First-principles data

## Sb4S3 in R-3m, +2% biaxial strain in the (0001) plane
DFT (LDA) results
atomic volume: 25 Å³ per atom

## Pd5In in C2/m
PET-OMat-S (machine-learned potential) results
bulk modulus: 148 GPa

## GaVO4 (gallium vanadate) in P2/c, monoclinic
WC results
remark: doubtful: it includes the strain energy of another functional's geometry
E_f: -2.1 eV per atom

## Ta2ReS2Se4 in P3m1
vdW-DF-cx results
atomic volume: 21 Å³ per atom

## Ca5O4Se in C2/m, monoclinic
DFT-PBEsol results
theoretical bandgap energy: 1.7 eV

## FeAu2In in Pmmm, orthorhombic, -1.5% uniaxial strain along [100]
DFT-PBEsol results
distance from gold to the furthest atom in its first coordination sphere: 2.899 Å
strain averaged over the two transverse directions: 0.624 %

## Pt10CoNi in P2/m
DFT-HSE06 results
remark: not the ground state
DOS near EF (about ±0.4 eV): 0.521 states/eV per atom
degree of spin polarisation around EF: 2.48 %
maximum local spin moment: 2.528 μ_B

## wurtzite magnesium telluride, +1.8% shear strain between [1-100] and [11-20]
DFT-HSE06 results
theoretical smallest valence-to-conduction band gap at the same k-point: 3.273 eV
direction-averaged hole mass mh (harmonic mean): 0.468 m0
strain energy: 0.436 meV per atom
shear stress: 0.233 GPa
measured: unstrained MgTe (β, wurtzite, P63mc): band gap 3.49 eV (direct)